Simulation summary

a (110)-oriented ordered In₀.₇₅Al₀.₂₅P surface (space group P4̄3m) was studied in DFT-r2SCAN, where its surface energy equals 0.79 J/m².
Within r2SCAN+rVV10, a (101) slab of tantalum cobalt gallium antimonide (Ta₂Co₂GaSb) (space group I4̄2d) (spin polarization neglected) is found to have a surface energy of 2.75 J/m².
Within DFT-r2SCAN, a (110) slab of iron nitride (FeN) (space group F4̄3m) is found to have a surface energy of 1.71 J/m².
A (102) slab of ruthenium germanide (Ru₃Ge) (space group P4/mmm) was studied in DFT-r2SCAN, where its surface energy equals 1.77 J/m².
Within DFT-r2SCAN, a (101̄4)-oriented Hf₂CN surface (space group R3̄m) is found to have a surface energy of 1.74 J/m².
a (130)-oriented GeRuO₄ surface (space group Cmmm) was studied in DFT-r2SCAN (remark: may be polar), where its surface energy equals 1.75 J/m².
Within DFT-r2SCAN, a (112̄3) slab of calcium niobium oxide (Ca₇Nb₂O₁₂) (space group R32) is found to have a surface energy of 1.14 J/m².
Within r2SCAN+U, a (001)-oriented beta-V₆Fe₄Cu₃O₂₄ surface is found to have a surface energy of 0.43 J/m².
Within DFT-r2SCAN, a (111)-oriented L12 Ni₃Mn surface (space group Pm3̄m) is found to have a surface energy of 2.19 J/m².
The (10-1) surface of CoAlO3 (space group C2/m) (no spin) was studied in DFT-r2SCAN, where its surface energy equals 1.87 J/m².
Within DFT-r2SCAN, a (110)-oriented Hf₃B₄O₁₂ surface (space group I4̄3d) is found to have a surface energy of 0.75 J/m².
Within r2SCAN+rVV10, the (001) surface of BaY2Te4 (space group I-42d) is found to have a surface energy of 0.60 J/m².
A (101̄7) slab of thallium scandium oxide (TlScO₃) (space group R3̄) was studied in DFT-r2SCAN, where its surface energy equals 1.04 J/m².
a (111)-oriented InAg₇P₈N₁₆ surface (space group P4̄) was studied in DFT-r2SCAN, where its surface energy equals 0.99 J/m².
Within DFT-r2SCAN, a (212) slab of Ti-Tc-Fe compound Ti₂TcFe (space group P4/mmm) is found to have a surface energy of 2.68 J/m².
Within DFT-r2SCAN, the (112) surface of scheelite-type BaWO4 (space group I41/a) is found to have a surface energy of 0.53 J/m².
a (210)-oriented SnPbK₂Br₂Cl₄ surface (space group P1) was studied in r2SCAN+rVV10, where its surface energy equals 0.24 J/m².
Within DFT-r2SCAN, a (0001) slab of hafnium tin oxide (HfSnO₃) (space group R3̄) is found to have a surface energy of 0.03 J/m².
a (011̄4)-oriented Cd₃Te₂S surface (space group P3m1) was studied in DFT-r2SCAN, where its surface energy equals 0.27 J/m².
Within DFT-r2SCAN, a (0001) slab of scandium nitride (Sc₄N₃) (space group R3̄m) is found to have a surface energy of 1.69 J/m².
A (101) slab of strontium rhodium germanide (SrRhGe₃) (space group I4mm) was studied in DFT-r2SCAN, where its surface energy equals 1.01 J/m².
Within DFT-r2SCAN, the (211) surface of V2TcFe (space group Fm-3m) is found to have a surface energy of 2.86 J/m².
Within DFT-r2SCAN, a (113)-oriented ordered Mg₀.₇₅Cd₀.₂₅Te surface (space group P4̄m2) is found to have a surface energy of 0.44 J/m².
A (12̄0) slab of Fe-Co-Ga compound Fe₇Co₄Ga (space group P1̄) was studied in DFT-r2SCAN, where its surface energy equals 2.39 J/m².